Simulation summary

Crystal; Space group; Case; Theory; Remark; Result
H-covered Si(001)-2×1, strained by +1.5% in its plane; -; "reaction GeH4(g) + H* → GeH3* + H2(g) (exchange with a surface group; the molecule's Ge atom gives one of its own H atoms to the leaving group, and takes the surface's) at a surface Si atom, 2.44 nm² cell"; RPBE//r2SCAN+rVV10; not checked against measurements; "adsorption energy before reaction (negative if bound) 0.18 eV; E_rxn (separated products vs. separated reactants) -0.10 eV; reaction energy from separated reactants to adsorbed products, before desorption -0.10 eV; product desorption energy 0.00 eV"
the first intermediate in the aqueous cleavage of the Ge-O bond of GeCl3-OGeH3 (a cluster model of GeO2) by H3PO4; -; "3 further explicit waters, etchant at 1 mol/L, associative path; at this point: adduct"; B3LYP-D4/C-PCM; -; d(Ge–O) for the bond to the leaving group 1.776 Å
single Ru atom adsorbed on the Cu(111) surface at 1/4 ML O coverage; -; -; transition-state theory on r2SCAN+rVV10; "not checked against measurements; the adatom is metastable, as it's lower once it enters or rearranges the surface; a lower route may have been missed; the added element's arrangement is assumed"; "adatom hop rate per path along the easy diffusion direction at 25 °C 1.4e-09 s⁻¹; adatom hop rate per path along the easy diffusion direction at 100 °C 3.5e-05 s⁻¹; adatom hop rate per path along the easy diffusion direction at 250 °C 3.8 s⁻¹; adatom hop rate per path along the easy diffusion direction at 400 °C 2400 s⁻¹"
gaseous Pt(CO)2(NH3); -; name: amminedicarbonylplatinum; binary-encounter-Bethe (BEB) theory on Hartree-Fock orbitals with an ωB97M-V threshold; "not checked against measurements; Hartree-Fock's electronic state may differ from DFT's"; "total EI cross section (70 eV) 14.6 Å²; total EI cross section (100 eV) 14.6 Å²; total EI cross section (200 eV) 12.2 Å²; total EI cross section (500 eV) 7.47 Å²; total EI cross section (1000 eV) 4.61 Å²"
gas-phase reaction SnF(OH)3 → SnF(OH)2 + OH; -; -; a collision-limit estimate on r2SCAN-D4//PBE0-D3(BJ); not checked against measurements; "log10 k_∞ (s⁻¹), upper bound, 200 °C -20.5; log10 k_∞ (s⁻¹), upper bound, 300 °C -13.9; log10 k_∞ (s⁻¹), upper bound, 400 °C -9.2"
cubic BAs; F4̄3m; substitutional Ru impurity at the B site; r2SCAN with HSE06 band edges; -; 0–0 transition energy for hole capture starting from charge state 0 1.00 eV
amorphous phase of In-Ga-Zn-O with 1:3:6 cation stoichiometry; -; "Zn atom (neighbours O at 1.89, 2.06 and 2.07 Å; nearest metal Zn at 2.64 Å; 1.95 Å from the defect) with the most spin in its sphere at an O vacancy (charge +1; the missing O was bonded to 4 Zn; nearest metals Zn at 1.9 Å, Zn at 2.0 Å, Zn at 2.8 Å, Zn at 2.9 Å and Zn at 3.2 Å)"; HSE06 on r2SCAN geometries; "a learned potential made the glass; this form is never the stable one in HSE06"; "s-orbital spin population in the atom's PAW sphere 0.091 electrons; p component of the local spin magnetization in the PAW sphere 0.063 electrons; l = 2 spin population in the atom's PAW augmentation sphere 0.003 electrons"
Ti(CH₂)Cl₃* on Si-terminated C54-TiSi₂(111); -; -; r2SCAN+rVV10//rev-vdW-DF2; the same calculation in rev-vdW-DF2 missed its lab check; ΔE_form (ref. Ti(s), CH₄(g), HCl(g), H₂(g)) -3.85 eV
HfSiO₄ layer on the (001) surface of silicon; -; "Si atom (bonded to 4 O at 1.58 to 1.70 Å; 3.2 Å into the amorphous HfSiO4 from the interface) in a stack"; r2SCAN ΔSCF on HSE06 geometries; "atoms' shifts narrowly missed their lab check; one small model of the interface; the frozen core made Si's shifts 12% too large in test molecules; includes this model's interface dipole"; Si 2p chemical shift from the average binding energy in the bulk-like region of the elemental Si 3.66 eV
bare Co(0001); -; "reaction Hf(NMe2)4 → C8H23HfN4* + H* (by C-H scission; Hf(NMe2)4 = tetrakis(dimethylamido)hafnium) at a full inhibitor layer of aniline (bound by aniline → C6H6N* + ½ H2; 2.0 per nm²), less one molecule per cell,, 1.47 nm² cell"; r2SCAN+rVV10; -; "QTAIM charge of the reacting Co atom at the transition state 0.03 e; QTAIM charge of the reacting C atom at the transition state 0.57 e; QTAIM charge of the reacting H atom at the transition state -0.30 e"
the aqueous cleavage of the Si-N bond of Si(OH)3-NHSiF3 (a cluster model of silicon nitride) by HF2⁻; -; 3 further explicit waters, etchant at 1 mol/L, associative path; ωB97M-V/SMD//B3LYP-D4; this method missed its lab check; "relative Gibbs energy of the pre-reactive complex (25 °C, separated reactants as zero) 4.9 kJ mol⁻¹; ΔG‡(TS1) vs. separated reactants (Si–F formation + H transfer, 25 °C) 72.3 kJ mol⁻¹; ΔG of the first intermediate (adduct) vs. separated reactants at 25 °C 10.9 kJ mol⁻¹; ΔG(separated reactants → TS2) at 25 °C with 2 H transfers in TS2 24.7 kJ mol⁻¹; relative Gibbs energy of the adduct INT2 (25 °C, separated reactants as zero) 11.4 kJ mol⁻¹; free energy of the third transition state (2 hydrogen transfers) relative to the isolated reactants at 25 °C 46.7 kJ mol⁻¹"
amorphous Al2O3 on amorphous SiO2; -; "O atom (bonded to 1 Si at 1.61 Å and 1 Al at 1.72 Å with an angle of 124°; 0.2 Å into the amorphous SiO2 from the interface) in a stack"; HSE06 ΔSCF; "atoms' shifts narrowly missed their lab check; one small model of the interface; includes this model's interface dipole"; oxygen 1s binding energy minus its average over the interior of the amorphous Al₂O₃ layer 0.06 eV